DFT results

Cs2AgBiI4Br2 in I4/mmm, No. 139; rSCAN (remark: doubtful: it includes the strain energy of another functional's geometry); E_mix (ref. Cs2AgBiBr6 and Cs2AgBiI6, both Fm-3m): 5.316 meV per atom